DFT results

ordered W0.5Mo0.5SSe (P3m1), point defect S_{Mo}^0, 24 atoms per supercell, pure elements as reference by SevenNet-0+D3(BJ) (machine-learned potential) => ΔEf 4.33 eV
NiFe (Pmma), (001) face, 17.2 Å slab by vdW-DF2 => calculated energy band gap 0.00 eV
TaCrN2 (P-6m2) by DFT-PBE => density of states N(E) averaged over approximately EF ± 0.4 eV 0.586 states/eV per atom, spin polarisation near the Fermi level 53.17 %, maximum site-projected spin moment 0.713 μ_B
ordered W0.5Mo0.5Se2 (P-6m2), point defect V_{Mo}^0, referenced to the elemental phases, 24 atoms per supercell, biaxial ε∥ = -1.2% in (0001) by DFT-PBE (remark: doubtful: it includes the strain energy of another functional's geometry) => ΔEf 4.82 eV
rocksalt hafnium mononitride, (001) face, 11.3 Å slab by PBE+rVV10L => workfunction 2.39 eV [experiment: HfN (Fm-3m): work function 3.7 eV]
MgAg2La (Fm-3m) by DFT-r2SCAN => calculated energy band gap 0.00 eV
AlBN2 (Cm), point defect O_{N} (4-fold site), 1 in every 16 substituted by DFT (LDA) => calculated max. energy gap near EF 2.397 eV, calculated occupied-unoccupied gap 0.000 eV
Li2MgPb (P6_3/mmc), (0001) face, 4.3 Å slab by r²SCAN+D3(BJ) => valence band maximum below the vacuum level 2.81 eV
NbMo5 (Cmmm), (010) surface, 13.3 Å film by DFT-PBEsol => workfunction 4.61 eV
LiIr3 (Imm2) by optB88-vdW => density of states N(E) averaged over approximately EF ± 0.2 eV 0.706 states/eV per atom, Fermi-surface average of vF 4.510 10⁵ m/s
SrBiS2F (P4/nmm), two-dimensional crystal, 1-layer slab by DFT (LDA) => valence band maximum below the vacuum level 5.42 eV
Sn2PbGe3Se6, two-dimensional crystal by DFT-PBEsol (remark: doubtful) => CBM depth below vacuum 3.80 eV
tantalum monophosphide (P-6m2), (11-20) face, 11.5 Å slab by DFT (LDA) (remark: doubtful: it includes the strain energy of another functional's geometry) => surface energy 2.94 J/m²
ordered In0.75Ga0.25Se0.75S0.25, point defect Pb_{In} (next to 1 In and 3 Se) in a sheet, 8.33% Pb substitution by r²SCAN+rVV10 (remark: doubtful) => workfunction 4.75 eV
Si5C3Ge2 (Cm), point defect Ge_{Si}^0 (site 1 of 5), 30 atoms per supercell, pure elements as reference by r²SCAN+rVV10 (remark: doubtful: it includes the strain energy of another functional's geometry) => ΔEf 0.56 eV
In2AlAs3 (I-4m2), (100) face, 6.3 Å slab by SevenNet-l3i5 (machine-learned potential) => surface energy 0.51 J/m²